compound	space group	method	calculated band gap [eV]
Cd6Te5Se	P31m	WC	0.46
Mn2CdGe	I4mm	HSE12s	0.00